* reaction Rh(acac)3* + H* → Rh(acac)2* + Hacac* on Rh(211) precovered with 10.1 H per nm², 1.78 nm² cell, Hacac: acetylacetone (enol), acac: acetylacetonate: rev-vdW-DF2 (remark: this method missed its lab check on clean surfaces' barriers; the barrier may be too low, as DFT didn't follow the whole path; a lower path may have been missed; only an estimate, as no saddle converged) activation energy E_a (reference: reactants adsorbed separately) 1.86 eV
* Al(CH3)3_ad → Al(CH3)2_ad + CH3_ad on Ta-precovered Al3Ta(110) (Al-term., 17.9 Ta_ad/nm²), 1.4 nm² surface supercell: rev-vdW-DF2 (remark: this method missed its lab check on clean surfaces' barriers; no saddle, as the path falls straight to the products) maximum of the proposed path's energy profile (separately adsorbed products set to zero) 1.09 eV, maximum energy along the proposed reaction path, relative to the gas-phase reactant -2.86 eV
* bare Pt(111), surface Pt atom (bonded to 9 Pt, and to Ge of the adsorbate; 0.1 Å above the adsorbate-free surface's top heavy atom) beside the adsorbed product of the step GeH4 → GeH3* + H*, coverage 0.94 per nm²: PBEsol ΔSCF on r2SCAN+rVV10 geometries (remark: its lab check passed, but had no case like this; the program warned about the relaxation's electronic state; the product may have lower forms) E_B(Pt 4f7/2) (E_F = 0, calibrated to one experimental line) 71.29 eV, Pt 4f7/2 BE shift from the substrate signal 0.22 eV
* monoclinic HfO2, (C_O + Sc_Hf) complex, charge +1, spin 1, on the O site with 3 Hf at a mean 2.08 Å, about C1 symmetry, nucleus: Sc with 6 O at 2.06 to 2.19 Å and 1 C at 2.31 Å, part of the defect, 2.31 Å from the atom with the most spin: r2SCAN on HSE06 geometries (remark: the ground state is unsure) N↑ − N↓ in the atom's Voronoi cell 0.102 electrons
* MoF6(ads) → MoF5(ads) + F(ads) on Mo(110) at an Al precoverage of 14.3 nm⁻², 1.12 nm² surface supercell: rev-vdW-DF2 (remark: this method missed its lab check on clean surfaces' barriers; the saddle is mainly another motion than the bond's breaking) apparent activation barrier, referenced to the gas-phase reactant -3.29 eV
* CH3CH2I* → CH2CH2I* + H* on Ru(0001) with 1.9 nm⁻² of preadsorbed 1,3-cyclohexadiene, 1.59 nm² cell, chd: 1,3-cyclohexadiene: harmonic transition-state theory on optB88-vdW//rev-vdW-DF2 (remark: the same calculation in rev-vdW-DF2 missed its lab check on clean surfaces' barriers; only an estimate, as no saddle converged; may be too fast, as any rise to the separated fragments isn't counted; a reactant or product has no intact minimum; further bonds break past the saddle) log10(k_1/s⁻¹), forward step, T = 200 °C 1.5, log10(k_1/s⁻¹), forward step, T = 300 °C 3.3, log10(k_1/s⁻¹), forward step, T = 400 °C 4.7
* amorphous In-Ga-Zn oxide (In:Ga:Zn = 1:1:4), Zn atom (with a share of the trapped electrons; neighbours O at 1.95, 2.03 and 2.05 Å; nearest metal Ga at 2.41 Å; 2.92 Å from the defect) at an O vacancy holding one H (charge -1; as H on metal; the missing O was bonded to 2 Ga and 2 Zn; nearest metals Zn at 1.3 Å, Ga at 1.9 Å, Ga at 2.4 Å, Zn at 2.5 Å and Zn at 2.9 Å): LAK ΔSCF on r2SCAN geometries (remark: not checked against measurements; a learned potential made the glass; metals trap two of the electrons, and in HSE06 such forms are almost never as stable as charge +1; without the cell's charged background, about 0.2 eV higher per unit of positive charge) core-electron binding energy shift ΔCEBE of Zn 2p from the Zn mean in the defect-free film -0.12 eV
* bare GaN(10-10), band of the antisymmetric Ga-N stretch of N bonded to three Ga and Hf (the 2nd highest in wavenumber of 3 such; 2 modes per cell) at the reacting site after the step Hf(NMe2)4 → Hf(NMe2)3* + NMe2*, 1.0 nm² cell: r2SCAN+rVV10 (remark: the product may have lower forms) intensity-weighted harmonic frequency ΣI_iω_i/ΣI_i 608 cm⁻¹, vibrational wavenumber in the harmonic approximation with hydrogen exchanged for deuterium 607 cm⁻¹